DFT results

With DFT-HSE06, we obtain for the point defect Pd_{i} in diamond cubic silicon (at the lowest point of the migration energy curve) (remark: the same calculation in r2SCAN missed its lab check) an isotropic elastic dipole in charge state 0 (positive for lattice expansion) of 4.9 eV.

Calculations on the gas-phase reaction SiCl3(NMe2) → SiHCl3 + MeN=CH2 with transition-state theory on PBE0-D3(BJ) (remark: not checked against measurements) yield a log10 of the high-pressure-limit unimolecular rate constant k∞ in s⁻¹ at 200 °C of -21.3, a log10 of the high-pressure-limit unimolecular rate constant k∞ in s⁻¹ at 300 °C of -15.3 and a log10 of the high-pressure-limit unimolecular rate constant k∞ in s⁻¹ at 400 °C of -11.1.

With ωB97X-D3(BJ), we obtain for the exit-channel complex of the gas-phase IrF6 + Al(C2H5)3 → Ir(C2H5)F5 + Al(C2H5)2F ligand exchange (quartet state) an α minus β electron population on the first reactant's atoms of 2.03.

Calculations on an O atom (bonded to 1 In, 1 Ga and 2 Zn; 2.94 Å from the defect) at an O vacancy (charge 0; the missing O was bonded to 1 In and 3 Zn; nearest metals Zn at 1.6 Å, Zn at 1.8 Å, In at 1.9 Å, Zn at 2.5 Å and Ga at 3.3 Å) in amorphous InGaZnO4 with HSE06 on r2SCAN geometries (remark: such values missed their lab check; a learned potential made the glass) yield a C_Q(¹⁷O) of 3.32 MHz.

Calculations on a pair of neutral Ca and Xe atoms in vacuum (lowest-lying state found, classical elastic scattering, repulsive part of the interaction, vs. relative kinetic energy) with scalar-relativistic LDA (remark: not checked against measurements) yield a cross section for momentum transfer at an energy of 100 eV of 5.20 Å², a cross section for momentum transfer at an energy of 300 eV of 3.01 Å², a cross section for momentum transfer at an energy of 1000 eV of 1.47 Å² and a cross section for momentum transfer at an energy of 3000 eV of 0.731 Å².

With scalar-relativistic r2SCAN, we obtain for a pair of neutral Ne and Y atoms in vacuum (lowest state found, impact parameter b = 0, vs. E_cm) (remark: not checked against measurements) a distance of closest approach r_0 at E = 1 eV of 2.053 angstrom, a distance of closest approach r_0 at E = 3 eV of 1.765 angstrom, a distance of closest approach r_0 at E = 10 eV of 1.478 angstrom, a distance of closest approach r_0 at E = 30 eV of 1.208 angstrom, a distance of closest approach r_0 at E = 100 eV of 0.907 angstrom and a distance of closest approach r_0 at E = 300 eV of 0.682 angstrom.

With HSE06 on r2SCAN geometries (VASP), we obtain for arsenic occupying the carbon site at a fault with the (4,1) stacking sequence on the (0001) plane of silicon carbide (space group P63mc) (4H, Zhdanov sequence towards the Si face, q = +1) (remark: not checked against measurements; uncertain by about 0.005 eV from the potential step across the fault) a segregation energy (on the site nearest the fault plane, negative if bound, from the bulk's hexagonal site, from the side of the polar fault on which the guest's energy is lower) of 0.103 eV and a segregation energy (on the lowest site near the fault, negative if bound, from the bulk's hexagonal site, from the side of the polar fault on which the guest's energy is lower) of -0.006 eV.

With PBE0-D3(BJ)/SMD//B3LYP-D4, we obtain for OH⁻-mediated Si–O bond scission in the SiO2 model cluster Si(OH)2F-OSi(OH)3 in water (4 additional explicit water molecules, 1 M etchant, associative mechanism) (remark: this method missed its lab check; the change with temperature is unreliable) a per-bond log10 TST rate (rate in s⁻¹) for 1 M etchant at T = 80 °C of 6.7.

Calculations on Mn on W's site beside an adatom of H in free-standing monolayer 2H-WSe2 with dielectric-dependent range-separated hybrid r2SCAN (remark: the same atoms are lower as another defect; such values missed their lab check) yield a charge-state transition level (+/0) referenced to the VBM of 0.72 eV, a charge-state transition level (+/0) under the CBM of 1.86 eV, a vacuum-aligned ε(+1/0) of -5.05 eV, a charge-state transition level (0/-) referenced to the VBM of 1.58 eV, a charge-state transition level (0/-) under the CBM of 1.00 eV and a vacuum-aligned ε(0/-1) of -4.19 eV.

With r2SCAN+rVV10, we obtain for the F2/wurtzite ZnO(10-10) adsorption system, fluorinated surface with 11.9 fluorine atoms/nm² (molecularly adsorbed at 0.75 per nm²) (remark: the surface is metastable, as it has a lower form; at best metastable, as a reacted form is lower in r2SCAN+rVV10) an adsorbate charge state from Bader charge analysis (net charge, electron gain negative) of -0.03 e and a vacuum level shift ΔE_vac due to adsorption of -0.03 eV.

Calculations on the reaction Ru(Cp)* → Ru(cyclo[CCHCHCHCH])* + H* on Ru(0001) precovered with 3.9 CN per nm² (1.02 nm² surface supercell) with harmonic transition-state theory on r2SCAN+rVV10//rev-vdW-DF2 (remark: the same calculation in rev-vdW-DF2 missed its lab check on clean surfaces' barriers) yield a decadic logarithm of the forward rate coefficient in s⁻¹ at 200 °C of 3.8, a decadic logarithm of the forward rate coefficient in s⁻¹ at 300 °C of 5.4, a decadic logarithm of the forward rate coefficient in s⁻¹ at 400 °C of 6.6 and a log10 of the backward rate constant in site⁻¹ s⁻¹ at 300 °C and unit coverages of 5.7.

With r2SCAN+rVV10, we obtain for a freestanding (101)-oriented tetragonal HfO2 (P42/nmc) thin film with a thickness of 5 cation layers (indexing cell 3.6 Å × 3.6 Å × 5.2 Å, H2O uptake of 5 per 45 Å² per side) (remark: this method missed its lab check; it may have no barrier to the lower form; only metastable) an E_surf (mean of both faces, relative to the crystal and free H2O at 0 K) of -0.57 J/m² and a ΔE_ads per H2O vs. the bare slab (exothermic if negative) of -1.186 eV.

Calculations on the etch step (*O)SiF3 + HCl(g) → *OH + SiClF3(g) (HCl breaking the last Si-O back bond; once the site has reacted with 2 HF) on hydroxylated α-cristobalite SiO2(101) with 4.9 single silanols per nm² (surface unit cell of 1.63 nm²) with RPBE//r2SCAN+rVV10 (remark: not checked against measurements) yield an E_ads of the reactant prior to reaction (more negative = stronger binding) of -0.18 eV, a net reaction energy including product desorption, relative to the separated reactants of -0.03 eV, an overall reaction energy at the most favorable site found, separated reactants to separated products of -0.06 eV, a ΔE from separated reactants to adsorbed products, prior to desorption of 0.17 eV and a reaction energy of the product desorption step of -0.21 eV.

Calculations on O-doped rock-salt (Fm3̄m) AlN with 12.5% O on the anion sublattice and 4.17% charge-compensating vacancies on the cation sublattice (Al46N42O6 cell at its equilibrium lattice parameters) with HSE06 on r2SCAN+rVV10 geometries (remark: this method missed its lab check) yield a calculated bandgap (counting any defect levels) of 6.08 eV.

With HSE06 + transition-state theory with a kT/h prefactor, we obtain for defect-free O site near the all-amorphous interface of HfO2 on InGaZn4O7 (3.1 Å into the amorphous HfO2 from interface 2, total charge +1, reaction: O-H → H on another O, sought towards the channel's middle) (remark: one path at one site in one model; not checked against measurements) a log10 of the forward rate constant (s⁻¹) from the ZPE-corrected barrier at 125 °C of 8.6 and a log10 of the forward rate constant (s⁻¹) from the ZPE-corrected barrier at 400 °C of 10.6.

With RPBE on r2SCAN geometries, we obtain for interstitial nickel (Ni_{i}) diffusion in titanium disilicide (space group Fddd) (axes labelled in order of increasing length, a to c) (remark: not checked against measurements) an activation energy for migration in three dimensions of 1.74 eV and a transition-state solution energy of Ni, highest saddle, vs. elemental bulk Ni of 2.25 eV.

With DFT-PBEsol, we obtain for a perovskite SrTiO3/SrSnO3 (111) superlattice (C2/m symmetry, 3/1 cation layers per period, zero-stress geometry, a ≤ b ≤ c in pseudocubic notation, single-domain state at constant strain and 0 K) (remark: the same calculation in r2SCAN+rVV10 missed its lab check; its symmetry isn't settled; omits the quantum motion that keeps real SrTiO3 non-polar) an out-of-plane dielectric constant between fields of ±1 MV/cm of 61.9, a change in cross-plane polarization from 0 to 1 MV/cm of 5.39 μC/cm2 and a volumetric energy density on charging to 1 MV cm⁻¹ perpendicular to the layer planes of 2.68 J/cm³.

With CCSD(T)//PBE0-D3(BJ), we obtain for the gas-phase reaction MoCpEt(CO)3 + SiH4 → MoCpH(CO)3 + SiH3Et (remark: not checked against measurements) a molar enthalpy of reaction, Δ_rH_m, at 298 K of -66.9 kJ mol⁻¹.

Calculations on the elementary step AlH(CH3)2* → Al(CH3)2* + H* at the Al/Rh-terminated (110) surface of RhAl with rev-vdW-DF2 (remark: this method missed its lab check; a bond is so stretched that an adsorbate may be little more than its pieces) yield an energy barrier for the surface reaction from the adsorbed initial state of 0.05 eV.

Calculations on interstitial O in MgO (space group Fm-3m) (charge -1, spin 1/2, about D3d symmetry) with DD-PBE0 on HSE06 geometries (remark: this charge is never the stable one) yield a total spin population on the Mg atoms of -0.01 electrons and a total spin population on the O atoms of 1.01 electrons.

With PBE0-D3(BJ)//ωB97X-D3(BJ), we obtain for the gas-phase dissociative ionization e⁻ + SiH3(dmp) → SiH3⁺ + dmp + 2 e⁻ (dmp: 3-dimethylaminopropyl) (remark: not checked against measurements) a thermochemical threshold E_th(0 K) of 11.74 eV.

Calculations on the reaction GaI* + F* + SiI4(g) → GaI2* + SiFI3(g) at a top Ga atom (originally bonded to 5 F) on fivefold-coordinated site on GaF3(01-12) (surface unit cell of 2.01 nm²) with ωB97M-V//r2SCAN+rVV10 (remark: not checked against measurements; a state may be metastable) yield a reaction energy of ligand uptake of -0.45 eV.

Calculations on the aqueous cleavage of the Si-N bond of Si(NH2)3-NHSiH3 (a cluster model of silicon nitride) by HF with H3PO4 (3 further explicit waters, etchant at 1 mol/L, its parts already together, associative path) with ωB97M-V/SMD//B3LYP-D4 (remark: this method missed its lab check; the vibrations don't confirm a saddle) yield an electronic energy of TS1 (Si–F bond formation) relative to the isolated reactants of -75.7 kJ mol⁻¹.

With r2SCAN+rVV10, we obtain for monoclinic (P21/c) Hf0.5Zr0.5O2 with La on 12.5% of the cation sites and compensating vacancies on 3.12% of the O sites (stress-free, one quasi-random Hf14Zr14La4O62 cell) a one third of the trace of the static dielectric tensor at fixed strain of 19.7, a smallest principal component of the clamped static dielectric tensor of 17.0, an intermediate principal value of the clamped static dielectric tensor of 20.2 and a largest principal static relative permittivity ε^S of 21.8.